DFT results

Task: estimate the r2SCAN result for an Hf atom dissolved interstitially in amorphous TiN (initially placed in the largest voids and relaxed, averaged over sites) (remark: a learned potential made the glass).
Answer: Q$_{B}$(Hf) at the TS of the lowest-E$_{a}$ hop 1.96 e, Bader volume of Hf at the saddle point of the lowest-barrier hop 11.7 Å³, local moment on the Hf atom at the top of the lowest migration barrier 0.0 μ_B and first-neighbor distance of Hf at the saddle of the hop with the lowest activation energy 2.06 Å

Task: estimate the rev-vdW-DF2 result for the reaction AlH(CH3)2Cl* → AlH(CH3)2* + Cl* on Al/Rh-terminated RhAl(110) (remark: this method puts whole depositions too far uphill; a bond is so stretched that an adsorbate may be little more than its pieces).
Answer: ΔE$_{rxn}$ (species adsorbed separately) 0.05 eV

Q: What does rev-vdW-DF2 give for the (111) face of cubic CoSi$_{2}$ in No. 225 (outer planes as cut: Si/Co/Si/Si at depths of 0.0/0.8/1.5/3.1 Å) (remark: not checked against measurements)?
A: The surface formation energy is 1.64 J m-2.

Q: What does r2SCAN give for the zinc–hafnium complex (Zn$_\text{Ga}$–Hf$_\text{In}$) in monoclinic InGaZnO$_{4}$ in No. 10 (row-ordered Ga/Zn, charge state 0, at the In site coordinated by 6 O (2.17–2.23 Å)) (remark: such values missed their lab check)?
A: The O 1s ΔBE (initial state, defective minus perfect crystal, 2-atom average at 4.2 Å from the defect center) is 0.40 eV and the initial-state O 1s BE shift vs. pristine bulk (one atom, 5.9 Å from defect center) is 0.24 eV.